{"compound": "MoRh2Zn", "space_group": "P4/mmm", "method": "DFT-r2SCAN", "remark": "metallic, and in good metals electrons carry most of the heat", "electronic thermal conductivity by Wiedemann Franz at 300 K [W/(m K)]": 62, "bulk over shear modulus": 2.06, "longitudinal sound speed [km/s]": 5.93, "transverse sound speed [km/s]": 3.22, "mean sound speed [km/s]": 3.59, "Debye temperature [K]": 444, "minimum lattice thermal conductivity [W/(m K)]": 1.2}
{"compound": "VPd2", "space_group": "Immm", "method": "DFT-r2SCAN", "remark": "metallic, and in good metals electrons carry most of the heat", "electronic thermal conductivity by Wiedemann Franz at 300 K [W/(m K)]": 45, "bulk over shear modulus": 2.30, "longitudinal sound speed [km/s]": 5.28, "transverse sound speed [km/s]": 2.77, "mean sound speed [km/s]": 3.10, "Debye temperature [K]": 379, "minimum lattice thermal conductivity [W/(m K)]": 1.0}
{"compound": "CsCl-type ScRu", "method": "DFT-r2SCAN", "remark": "metallic, and in good metals electrons carry most of the heat", "electronic thermal conductivity by Wiedemann Franz at 300 K [W/(m K)]": 110, "bulk over shear modulus": 2.65, "longitudinal sound speed [km/s]": 5.54, "transverse sound speed [km/s]": 2.77, "mean sound speed [km/s]": 3.11, "Debye temperature [K]": 365, "minimum lattice thermal conductivity [W/(m K)]": 0.96}
{"compound": "SrRh2Sn2", "space_group": "I4/mmm", "method": "DFT-r2SCAN", "remark": "metallic, and in good metals electrons carry most of the heat", "electronic thermal conductivity by Wiedemann Franz at 300 K [W/(m K)]": 41, "bulk over shear modulus": 2.13, "longitudinal sound speed [km/s]": 4.16, "transverse sound speed [km/s]": 2.23, "mean sound speed [km/s]": 2.49, "Debye temperature [K]": 262, "minimum lattice thermal conductivity [W/(m K)]": 0.60}
{"compound": "VPt", "space_group": "P4/mmm", "method": "DFT-r2SCAN", "remark": "metallic, and in good metals electrons carry most of the heat", "electronic thermal conductivity by Wiedemann Franz at 300 K [W/(m K)]": 56, "bulk over shear modulus": 1.63, "longitudinal sound speed [km/s]": 5.31, "transverse sound speed [km/s]": 3.08, "mean sound speed [km/s]": 3.42, "Debye temperature [K]": 421, "minimum lattice thermal conductivity [W/(m K)]": 1.1}
{"compound": "Ba3Pd2Zn2", "space_group": "Immm", "method": "DFT-r2SCAN", "remark": "metallic, and in good metals electrons carry most of the heat", "electronic thermal conductivity by Wiedemann Franz at 300 K [W/(m K)]": 13, "bulk over shear modulus": 2.29, "longitudinal sound speed [km/s]": 2.74, "transverse sound speed [km/s]": 1.44, "mean sound speed [km/s]": 1.61, "Debye temperature [K]": 154, "minimum lattice thermal conductivity [W/(m K)]": 0.32}
{"compound": "LaAg4Al2", "space_group": "I4/mmm", "method": "DFT-r2SCAN", "remark": "metallic, and in good metals electrons carry most of the heat", "electronic thermal conductivity by Wiedemann Franz at 300 K [W/(m K)]": 32, "bulk over shear modulus": 2.80, "longitudinal sound speed [km/s]": 4.24, "transverse sound speed [km/s]": 2.08, "mean sound speed [km/s]": 2.34, "Debye temperature [K]": 260, "minimum lattice thermal conductivity [W/(m K)]": 0.65}
{"compound": "Ti6Pd7Al16", "space_group": "Fm-3m", "method": "DFT-r2SCAN", "remark": "metallic, and in good metals electrons carry most of the heat", "electronic thermal conductivity by Wiedemann Franz at 300 K [W/(m K)]": 9.0, "bulk over shear modulus": 1.80, "longitudinal sound speed [km/s]": 6.62, "transverse sound speed [km/s]": 3.74, "mean sound speed [km/s]": 4.16, "Debye temperature [K]": 497, "minimum lattice thermal conductivity [W/(m K)]": 1.3}